DFT results

At the r2SCAN+U level, Mg₂Mn₃O₈ (space group C2/m, No. 12) shows a shear modulus of 51 GPa and a Young's modulus of 136 GPa.
At the r2SCANh level, Sn₆SiO₈ (space group F4̄3m, No. 216) shows an electronic permittivity of 4.77, a lowest optical vibration at Γ of -97 cm⁻¹ and a highest vibration at Γ, with the longitudinal shift of 871 cm⁻¹.